First-principles data

Q: What does r2SCAN meta-GGA give for a neutral vanadium vacancy (Vac_V) in orthorhombic VSnS4 (space group Imma) (periodic cell with 36 atoms) (remark: doubtful: the average over energy may be far from the value at the Fermi level itself, and can even change the other way)?
A: The D(E) averaged from about 0.4 eV below to about 0.4 eV above E_F is 0.355 states/eV per atom and the electron spin polarization in an energy window around E_F is 21.92 %.

Task: estimate the PET-OMat-S (machine-learned potential) result for the (100) surface of InGa3 (space group I4/mmm) (4.1 Å film).
Answer: surface energy σ 0.55 J/m2

Task: estimate the r2SCAN meta-GGA result for monoclinic BaRuO4 (space group P21/c).
Answer: E_form -1.81 eV per atom

Q: What does r2SCAN+D3(BJ) give for a neutral Te vacancy (V_Te) (site 3 of 3) in triclinic Hf2Zr2S5Te3 (space group P1) (periodic cell with 24 atoms)?
A: The D(E) averaged from about 0.4 eV below to about 0.4 eV above E_F is 0.271 states/eV per atom.

Task: estimate the r2SCAN meta-GGA result for the (10-10) facet of hexagonal CoO (cobalt monoxide) (space group P63mc) (7.0 Å thick film) (remark: not the ground state).
Answer: calculated E_g 0.00 eV

Q: What does TASK give for Zn2HfO4 (space group Pbam)?
A: The conduction-band effective mass is 0.37 m_e.

Q: What does HSE12s give for the (0001) surface of Au2Ni3Sn2 (space group R-3m) (13.5 Å film)?
A: The calculated E_g is 0.00 eV.

Task: estimate the DFT (PBEsol) result for Nb substituting for Ni in L10 NiFe (space group P4/mmm) (1 in 16) (remark: doubtful).
Answer: net spin magnetic moment per cell 47.58 Bohr magnetons

Task: estimate the r2SCAN meta-GGA result for trigonal MoZnInF6 (space group P312).
Answer: V/N 17.1 A^3/atom

Task: estimate the HSE06 hybrid DFT result for an orthorhombic NbPtSi(010) slab (space group Pnma) (9.5 Å thick film).
Answer: D(E) averaged from about 0.2 eV below to about 0.2 eV above E_F 0.509 states/eV per atom

Task: estimate the HSE06 hybrid DFT result for a neutral Se vacancy (V_Se) (site 2 of 3) in monoclinic Mg2Zn4S3Se3 (space group Pm) (24-site supercell, all Δμ = 0 relative to the elemental phases).
Answer: energy of formation 4.04 eV

Task: estimate the DFT (PBEsol) result for a Lu-for-La substitution (Lu_La) in orthorhombic La2Cu2O5 (space group Pbam) (substitution level 1/8) (remark: doubtful: the result may have an error that comes from the set-up or the analysis).
Answer: average nearest-neighbor distance at the 10-coordinate dopant site 2.563 angstrom

Task: estimate the r2SCAN meta-GGA result for a neutral vanadium vacancy (Vac_V) in tavorite VPO4F (periodic cell with 28 atoms).
Answer: calculated largest eigenvalue gap in the neighborhood of the Fermi level 0.754 eV and calculated gap between the highest occupied and lowest unoccupied levels 0.132 eV

Q: What does HSE06 hybrid DFT give for a monoclinic VAu(100) slab (space group P21/m) (8.2 Å thick film) (remark: doubtful: it includes the strain energy of another functional's geometry)?
A: The surface energy σ is 1.36 J/m2.

Q: What does HSE06 hybrid DFT give for a Fe-for-Mn substitution (Fe_Mn) in rhombohedral Ge2MnTe4 (space group R-3m) (substitution level 1/4)?
A: The net spin magnetic moment per cell is 14.77 Bohr magnetons and the maximum spin magnetic moment on a single atom is 4.287 Bohr magnetons.

Task: estimate the r2SCAN+D3(BJ) result for monoclinic Sr4Bi2O (space group P21/m).
Answer: calculated largest eigenvalue gap in the neighborhood of the Fermi level 0.546 eV and calculated gap between the highest occupied and lowest unoccupied levels 0.546 eV

Task: estimate the DFT (PBEsol) result for neutral antisite Ag on the Sn sublattice (Ag_Sn) in cubic Ag7Sn (space group Fm-3m) (periodic cell with 32 atoms) (remark: doubtful).
Answer: D(E) averaged from about 0.4 eV below to about 0.4 eV above E_F 0.268 states/eV per atom

Q: What does HSE06 hybrid DFT give for a neutral O vacancy (V_O) (site 1 of 2) in rhombohedral Ca3TaO6 (space group R-3) (40-site supercell, all Δμ = 0 relative to the elemental phases) (remark: doubtful: it includes the strain energy of another functional's geometry)?
A: The energy of formation is -2.11 eV.

Q: What does DFT (PBEsol) give for the (0001) surface of La2Pd6B (space group P-3m1) (5.3 Å film) (remark: doubtful)?
A: The work function φ is 3.66 eV.

Task: estimate the r2SCAN+SOC result for 312 MAX phase Zr3C2Sn.
Answer: D(E) averaged from about 0.4 eV below to about 0.4 eV above E_F 0.264 states/eV per atom

Task: estimate the BEEF-vdW result for a slab cut parallel to the (010) plane of MnIr5 (thickness ≈ 11 Å, Rh substituted for the outermost Ir).
Answer: magnetization M 0.37 μB/atom

Task: estimate the HSE06 hybrid DFT result for W substituting for Ta in MgTiTa (space group P4/nmm) (1 in 8).
Answer: D(E) averaged from about 0.4 eV below to about 0.4 eV above E_F 0.631 states/eV per atom

Q: What does r2SCAN meta-GGA give for monoclinic VTaO4 (space group P21/c)?
A: The maximum spin magnetic moment on a single atom is 1.639 Bohr magnetons.

Task: estimate the DFT-LDA result for a sheet of In2Te5 (space group C2/m) (2 layers).
Answer: electron affinity (EA) 4.27 eV